Calculated properties

Task: estimate the r2SCAN+D3(BJ) result for CdZnSSe [P3m1].
Answer: effective mass of electrons 0.14 m_0

Q: What does WC give for Sr3Hf2SnO9 [P-3m1] (+1.6% (0001) biaxial strain)?
A: The effective mass of electrons is 0.39 m_0.

Q: What does DFT-PBEsol give for a sheet of BiSbSe3?
A: The effective mass of electrons is 0.11 m_0.

Q: What does DFT-PBEsol give for Cu4ICl3 [P-43m] (-3% biaxial strain parallel to (111), zero out-of-plane strain)?
A: The effective mass of electrons is 0.24 m_0.

Task: estimate the DFT-PBEsol result for YScTi2O7 [C2] (-1% uniaxial strain along [100]) (remark: doubtful).
Answer: effective mass of electrons 3.66 m_0

Q: What does DFT-PBEsol give for β-Ge3N4 (+1% (0001) biaxial strain)?
A: The effective mass of electrons is 0.24 m_0.

Task: estimate the DFT-PBE result for Cd2Zn3S4Se [R3m].
Answer: effective mass of electrons 0.12 m_0

Q: What does DFT-PBEsol give for Y2Mn2O7 [Fd-3m] (uniaxial ε_[001] = -2.25%, ε_⊥ = 0)?
A: The effective mass of electrons is 1.11 m_0.

Task: estimate the DFT-PBE result for La2LuTaO7 [Cmmm].
Answer: effective mass of electrons 0.55 m_0

Q: What does DFT-PBEsol give for Ba2PbSn3O9 [P4/mmm] (+1% strain applied along the [100] axis)?
A: The effective mass of electrons is 0.19 m_0.

Task: estimate the DFT (LDA) result for GaAl3S6 [Cm].
Answer: effective mass of electrons 0.44 m_0

Q: What does DFT-PBEsol give for ZnSiO3 [R32]?
A: The effective mass of electrons is 0.32 m_0.

Q: What does DFT-PBE give for Li2VNbO6 [R3] (remark: doubtful)?
A: The effective mass of electrons is 2.18 m_0.

Q: What does DFT-PBEsol give for Sr2HfSnO6 [P4/mbm]?
A: The effective mass of electrons is 0.37 m_0.

Q: What does PBE+D3(BJ) give for InGaO3 [R32] (-2.25% (0001) biaxial strain)?
A: The effective mass of electrons is 0.18 m_0.

Task: estimate the DFT-PBEsol result for SnCdZn2O4 [Pm].
Answer: effective mass of electrons 0.48 m_0

Q: What does PBEsol+D3 give for Tl2Al2SSe3 [P3m1] (-1.6% strain applied along the [1-100] axis)?
A: The effective mass of electrons is 0.09 m_0.

Q: What does DFT-PBE give for Ga2AlPAs2 [Pm] (+1% (001) biaxial strain)?
A: The effective mass of electrons is 0.17 m_0.

Q: What does DFT-PBEsol give for In5GaAs2P4 [P1] (-3% uniaxial strain along [010])?
A: The effective mass of electrons is 0.04 m_0.

Task: estimate the DFT-PBEsol result for CdMg6Se3Te4 [R3m].
Answer: effective mass of electrons 0.17 m_0

Q: What does DFT-PBEsol give for hexagonal La2O2S (+1.2% (10-10) biaxial strain) (remark: doubtful)?
A: The effective mass of electrons is 0.95 m_0.

Q: What does RPBE give for Ag3LiZn2S4 [Imm2] (at 5 gigapascals) (remark: doubtful: the gap is so narrow that the bands may be inverted)?
A: The effective mass of electrons is 0.19 m_0.

Task: estimate the r2SCAN+D4 result for CsCaH3 [Pm-3m] (-1% (111) biaxial strain).
Answer: effective mass of electrons 0.46 m_0

Q: What does DFT (LDA) give for orthorhombic CaHfO3 [Pnma]?
A: The effective mass of electrons is 0.79 m_0.